Computed values

## WMoPdSi3 in No. 38
MACE-MPA-0 (machine-learned potential) results
lowest optical phonon frequency at Γ (imaginary shown as negative): 70.36 cm^-1

## ZrSi4C5 in No. 82
PET-MAD-S 1.6 (machine-learned potential) results
mean atomic volume: 11.4 A^3/atom

## Cd3BeZnSeTe4 in No. 21
PET-OMat-S (machine-learned potential) results
mean atomic volume: 30.6 A^3/atom

## BaCaNb2O6 in No. 123
MACE-MPA-0 (machine-learned potential) results
elastic stiffness c44: 38.68 GPa
Hill-averaged Poisson ratio: 0.334
speed of sound (longitudinal, polycrystalline): 6.762 km s⁻¹
polycrystalline transverse sound velocity: 3.376 km s⁻¹
Debye temperature ΘD from the average sound velocity: 471.1 K